Calculated properties

We ran PBEsol ΔSCF on r²SCAN+rVV10 geometries on an Al atom (bonded to 4 Cl) of intact adsorbed Al2Cl6 on SiO<sub>2</sub>(101) (α-cristobalite, single SiOH: 4.9 nm⁻²) (surface coverage 0.61 nm⁻²) (remark: its lab check passed, but had no case like this; partly dissociated, with a bond stretched by over 18%; its calibration, in a metal, may not carry over; at best metastable, as a reacted form is lower) and found that its Al 2p3/2 core ionization energy (relative to the vacuum level of the surface with no adsorbate, calibrated using one experimental peak) is 80.93 eV.

We ran transition-state theory on HSE06-D3(BJ)//r²SCAN+rVV10 on the reaction [C6H13S]* + HfCp(NMe2)3 → NMe2* + [C6H13S]Hf(C5H5)(NMe2)2 (HfCp(NMe2)3 = (cyclopentadienyl)tris(dimethylamido)hafnium) at a full inhibitor layer of hexanethiol (bound by HexSH + OH* → C6H13S* + H2O; 4.2 per nm²) on amorphous HfO<sub>2</sub> surface bearing 6.7 OH groups per nm² (10 Pa gas pressure, 1.19 nm² cell) (remark: not checked against measurements; a higher saddle may lie on the way; from a constrained structure, not a true saddle; one patch of a glass that a learned potential made; with estimated vibrations) and found that its Arrhenius activation energy of the reaction from the adsorbed state at 250 °C is 2.89 eV, its log10 k<sub>fwd</sub> (k<sub>fwd</sub> in s⁻¹, adsorbed reactant) at 250 °C is -19.8 and its log10 of the reaction probability at 250 °C is -33.1.

When a surface Rh atom (bonded to 2 H and 9 Rh; level with the adsorbate-free surface's top heavy atom) beside reacted H2 (split into 2 × H (on Rh)) on adsorbate-free Rh(111) (surface coverage 1.01 nm⁻²) is calculated with RPBE ΔSCF on r²SCAN+rVV10 geometries (remark: other products may be lower), the Rh 3d5/2 BE (vs. E<sub>F</sub>, one-point calibration to experiment) is 306.83 eV and the binding energy offset of the rhodium 3d5/2 photoemission peak from the substrate's own peak is -0.39 eV.

When an O atom (bonded to 1 In, 1 Ga and 1 Zn; 2.81 Å from the defect) at an O vacancy holding one H (charge +1; as H on metal; the missing O was bonded to 2 In and 1 Zn; nearest metals In at 2.1 Å, In at 2.1 Å, Zn at 2.7 Å, Zn at 3.6 Å and Zn at 3.6 Å) in amorphous InGaZnO4 of low density (5.53 g/cm³) is calculated with LAK on r²SCAN geometries (remark: such values missed their lab check; a learned potential made the glass), the oxygen-17 quadrupolar coupling C_Q is 4.93 MHz.

When a Si dangling bond (backed by two Si and one O) with added Br near the interface of HfO2/SiO2 on Si(001) (0.6 Å into the Si from interface 1, the upper (001) face of Si against SiO2) is calculated with HSE06 (remark: one site in one model; the site was built around H, so may be tight; a lower structure may be missing; not checked against measurements), the dissociation energy for release of a free Br atom, defect charge q = 0 in both initial and final states is 2.99 eV, the bromine binding energy referenced to the free atom for a Fermi level at the silicon valence band edge (positive when bound) is 2.58 eV, the dissociation energy to release a free Br atom with the Fermi level at midgap of Si (positive if bound) is 2.99 eV and the binding energy relative to an isolated Br atom with the Fermi level at the Si conduction band minimum (positive = bound) is 2.99 eV.

We ran r²SCAN (VASP) on Bi on Ge's site at the coherent twin boundary on (111) in Ge (Fd-3m) (charge +1, relative to its site in the bulk) (remark: not checked against measurements) and found that its site energy ΔE in a hexagonal (ABA) stacking environment, 1.2 Å from the central plane of the planar defect is -0.073 eV, its segregation energy in a cubic-stacked layer 2.1 Å from the fault centre is -0.020 eV, its segregation energy in a cubic-stacked layer 4.5 Å from the fault centre is 0.003 eV and its segregation energy in a cubic-stacked layer 5.3 Å from the fault centre is -0.003 eV.

When an O atom (bonded to 3 Ga; to 3 Ga and 1 Zn without the defect; 2.71 Å from the defect) at an O vacancy holding one H (charge -1; as H on metal; the missing O was bonded to 3 Ga and 1 Zn; nearest metals Ga at 2.0 Å, Ga at 2.2 Å, Ga at 2.4 Å, Zn at 2.4 Å and Ga at 3.0 Å) in non-crystalline In–Ga–Zn oxide with [In]:[Ga]:[Zn] = 1:3:2 is calculated with HSE06 on r²SCAN geometries (remark: such values missed their lab check; a learned potential made the glass; it may ionize in a larger cell; metals trap two of the electrons, and in HSE06 such forms are almost never as stable as charge +1; includes a lasting rearrangement of the glass; the sign means little, as η is near 1), the oxygen-17 quadrupolar coupling C_Q is 3.60 MHz.

We ran r²SCAN on Pb-doped monoclinic ZrO<sub>2</sub> (P21/c) with Pb on 9.38% of cation sites and charge-compensating vacancies on 4.69% of O sites (zero stress, one Zr<sub>29</sub>Pb<sub>3</sub>O<sub>61</sub> special quasirandom structure (SQS)) (remark: not checked against measurements) and found that its calculated band gap E<sub>g</sub> (counting any defect levels) is 3.2 eV.

When AlBrCl<sub>2</sub>* on γ-TiAl(110) with Al termination is calculated with optB88-vdW//rev-vdW-DF2 (remark: the same calculation in rev-vdW-DF2 missed its lab check), the adsorbate binding energy (negative = attractive) is -2.04 eV and the E<sub>f</sub> (vs. Al(s), HBr(g), HCl(g), H<sub>2</sub>(g)) is -5.32 eV.

When co-substituted layered hexagonal AlN (no buckling allowed) with Ti at a cation fraction of 4.17% and C at an anion fraction of 4.17% (zero stress, one Al<sub>46</sub>Ti<sub>2</sub>C<sub>2</sub>N<sub>46</sub> special quasirandom structure (SQS)) is calculated with LDA (remark: not checked against measurements), the E − E<sub>wz</sub> is 156.7 meV per formula unit.

We ran ωB97M-V/SMD//B3LYP-D4 on the aqueous oxidation of the In-Sb bond of In(OH)2(H2O)-SbH2 (a cluster model of InSb) by H2O2 (3 further explicit waters, etchant at 1 mol/L, multistep oxidation) (remark: this method missed its lab check; the change with temperature is unreliable; probably too high, as this functional overestimates saddles with a long O-O bond; the metal has fewer neighbors than in many solids, so may react far more easily than its film; the metal may hold too few waters; ωB97M-V's barriers on metals are below measured ones) and found that its maximum Gibbs energy rise from the reactants or any minimum to a later transition state at 80 °C is 124.4 kJ/mol and its log10 of the per-bond transition state theory rate in s⁻¹ at 80 °C in 1 M etchant is -5.5.

When an O atom (bonded to C; the higher in binding energy of 2 such; one of 2 alike) of gaseous pentacarbonyliron (Fe(CO)5) (one molecule in free space) is calculated with r²SCAN ΔSCF on r²SCAN+rVV10 geometries, the O 1s photoelectron peak position on a vacuum-referenced binding-energy scale calibrated with one experimental line is 540.36 eV, the O 1s XPS peak shift in binding energy, referenced to O with 2 bonded H neighbours in H<sub>2</sub>O vapour is 0.47 eV, the initial-state contribution to the O 1s core-level shift relative to O bonded to 2 H in gas-phase H<sub>2</sub>O is 2.76 eV and the final-state term of ΔBE(O 1s) vs. gas-phase H<sub>2</sub>O (reference O bonded to 2 H) is -2.29 eV.